First-principles data

Crystal  System  Functional  Remark  Result
reaction of Ta(CH3)2Cl3 with HCl to form Ta(CH3)Cl4 and CH4 in the gas phase  -  ωB97X-D3(BJ)  -  reaction entropy at 298 K and 1 bar -7.8 J/(mol K); zero-point contribution to the reaction enthalpy 9.7 kJ/mol
gas-phase ligand exchange Ti(N(CH3)2)4 + AlI3 → Ti(N(CH3)2)3I + Al(N(CH3)2)I2  -  ωB97X-D3(BJ)  -  reaction entropy at 298 K and 1 bar -3.9 J/(mol K); zero-point contribution to the reaction enthalpy 6.2 kJ/mol
gas-phase reaction Ru(C2H5)Cp(CO)2 + Si(NH2)4 → Ru(C2H5)(NH2)(CO)2 + Si(NH2)3(cyclo[CHCHCHCHCH])  second reactant: a molecular model of an amino group; surface modeled: silicon nitride  ωB97X-D3(BJ)  -  reaction entropy at 298 K and 1 bar 42.8 J/(mol K); zero-point contribution to the reaction enthalpy -7.7 kJ/mol
the gas-phase reaction Hf(NMe2)(OMe)3 → Hf(OMe)3 + NMe2  -  PBE0-D3(BJ)  not checked against measurements  reaction entropy at 298 K and 1 bar 179 J/(mol K)
reaction of Ga(CH3)F2 with HF to form GaF3 and CH4 in the gas phase  -  ωB97X-D3(BJ)  -  reaction entropy at 298 K and 1 bar -20.0 J/(mol K); zero-point contribution to the reaction enthalpy 4.1 kJ/mol
the gas-phase protolysis WO(CH3O)Cl3 + CH3OH → WO(CH3O)2Cl2 + HCl  -  ωB97X-D3(BJ)  -  reaction entropy at 298 K and 1 bar -30.5 J/(mol K); zero-point contribution to the reaction enthalpy -8.7 kJ/mol
gas-phase ligand exchange between HfF4 and SiH(CH3)3 to form HfHF3 and SiF(CH3)3  -  ωB97X-D3(BJ)  -  reaction entropy at 298 K and 1 bar 11.5 J/(mol K); zero-point contribution to the reaction enthalpy -3.6 kJ/mol
gas-phase ligand exchange Ru(acac)2(CO)2 + BH3 → RuH(acac)(CO)2 + BH2OC(CH3)(CHC(CH3)(O))  acac: acetylacetonate  ωB97X-D3(BJ)  -  reaction entropy at 298 K and 1 bar 37.9 J/(mol K); zero-point contribution to the reaction enthalpy 12.9 kJ/mol